DFT results

optB86b-vdW predicts that tetragonal LaYAl2O6 (I-42m) (-2% (001) biaxial strain) (remark: doubtful) has a hole effective mass (harmonic mean over directions) of 0.982 m₀.

DFT (LDA) predicts that hexagonal AgAl (P-6m2) (-0.8% (0001) biaxial strain) has a unit-cell edge length a of 2.874 Å, a c lattice constant of 4.363 Å, a mass density of 7.174 g/cc, an average nearest-neighbor distance of 2.741 Å, a minimum first-shell distance around Ag of 2.741 Å and a largest Ag–ligand distance in the first coordination shell of 2.874 Å.